First-principles data

rutile cell of 8 TiO2 formula units with substitution of 1 La for Ti and 1 F for O, minimum-energy configuration among those examined, no residual stress, sp. gr. P1, rutile parent-cell axes (a ≤ b) by DFT (PBEsol) (remark: not checked against measurements; the rutile cell is partly reconstructed; the cell is polar, so this may be a frozen ferroelectric's response; undoped rutile TiO2 comes out much too soft; includes local shifts around the defects) -> ionic polarization from formal charges 4.6 μC/cm²